Calculated properties

harmonic transition-state theory on rev-vdW-DF2 gives the reaction hfac* → CHC(CF3)O* + CF3CO* on Ir(100) (hfac: hexafluoroacetylacetonate) (remark: this method missed its lab check on barriers) a log10 of the forward rate constant in s⁻¹ (200 °C) of 7.2, a log10 of the forward rate constant in s⁻¹ (300 °C) of 8.2, a log10 of the forward rate constant in s⁻¹ (400 °C) of 9.0 and a log10 of the backward rate constant in s⁻¹ (300 °C, per site at unit coverages) of 1.9.
harmonic transition-state theory on optB88-vdW//rev-vdW-DF2 gives the surface reaction CH3OH* → CH2OH* + H* over Rh(111) in the presence of 1.3 adsorbed acac groups per nm² (1.57 nm² cell, acac: acetylacetonate) (remark: the same calculation in rev-vdW-DF2 missed its lab check on clean surfaces' barriers) a log10 of the forward rate constant in s⁻¹ (200 °C) of 5.6, a log10 of the forward rate constant in s⁻¹ (300 °C) of 6.8, a log10 of the forward rate constant in s⁻¹ (400 °C) of 7.6 and a log10 of the backward rate constant in s⁻¹ (300 °C, per site at unit coverages) of 7.2.
harmonic transition-state theory on RPBE//rev-vdW-DF2 predicts that HCOOH* dissociation to HCOO* + H* on CH2CHCHCH2/Ru(0001) with 2.0 CH2CHCHCH2 species/nm² (supercell area of 1.02 nm²) has a log10 of the forward rate constant in s⁻¹ (200 °C) of 12.7, a log10 of the forward rate constant in s⁻¹ (300 °C) of 12.8, a log10 of the forward rate constant in s⁻¹ (400 °C) of 12.9 and a log10 of the backward rate constant in s⁻¹ (300 °C, per site at unit coverages) of 4.9.